formula, space group, functional, remark, V/N [Å^3/atom]
AlGa2PAs2, "Imm2, orthorhombic", RPBE, -, 23
ScGaN2, Fd-3m, DFT-PBEsol, -, 10
Ti3Sr2BaO9, "Cmmm, orthorhombic", rigid-ion Morse (force field), -, 12
Mo3SnS8, "P-6m2, hexagonal", GFN1-xTB (tight binding), doubtful: it relaxed to a cell whose proportions differ from the given one's by over 8%, 18